First-principles data

- hcp Sr [P63/mmc]: vdW-DF2 density of states within about 0.2 eV of the Fermi level 1.510 states/eV per atom, mean Fermi velocity 2.136 10⁵ m/s, energy relative to the fcc structure 1.86 meV/atom
- Fe2Pt3Ni [C2/m]: rVV10 density of states within about 0.2 eV of the Fermi level 0.939 states/eV per atom, spin polarisation near the Fermi level -46.28 %, largest spin moment on one atom 2.891 μB
- Ta₂CoAl₃ [#166]: HSE06 density of states within about 0.2 eV of the Fermi level 0.549 states/eV per atom, shear modulus (Hill average) 112.2 GPa, Young's modulus (Hill average) 281.0 GPa, elastic constant C11 318.3 GPa, elastic constant C12 123.3 GPa, elastic constant C13 110.2 GPa
- MoS₃ [#74]: PBEsol density of states within about 0.2 eV of the Fermi level 0.675 states/eV per atom